Simulation summary

trigonal BaSr2Ti3O9 (P-3m1) by SevenNet-0 (machine-learned potential) => polycrystalline shear wave velocity 4.308 km/s, elastic Debye temperature θ_D 612.5 K